Computed values

| compound | symmetry | case | theory | Te p-orbital character of the VBM in the freestanding monolayer [%] | proportion of titanium s states at the top of the valence band of a free-standing single layer [%] | contribution of titanium d orbitals to the top of the valence band of an isolated single layer [%] | monolayer CBM Co(s) fraction [%] | Co d character at the conduction band minimum of the free-standing monolayer [%] | monolayer CBM Sb(s) fraction [%] |
|---|---|---|---|---|---|---|---|---|---|
| rhombohedral Co<sub>3</sub>Ti<sub>3</sub>SbTe<sub>3</sub> | R3m | orbitals: Co Sb Te Ti | r2SCAN+rVV10 | 35 | 0.0 | 24 | 0.0 | 39 | 0.0 |